Calculated properties

r²SCAN+rVV10 gives orthorhombic PaRb₃Po₄ [Cmmm] a 6p orbital population per Po atom (occupied states) of 4.6 and a Po 6p-band center vs. VBM (occupied states) of -1.44 eV.

r2SCAN meta-GGA gives tetragonal Sn₄Cu₄YLa [P4mm] a 5d orbital population per La atom (occupied states) of 2.3, a centroid of the occupied La 5d PDOS (EF = 0) of -2.35 eV, a 4f orbital population per La atom (occupied states) of 0.2, a centroid of the occupied La 4f PDOS (EF = 0) of -1.58 eV, a 4d orbital population per Y atom (occupied states) of 2.1 and a centroid of the occupied Y 4d PDOS (EF = 0) of -2.23 eV.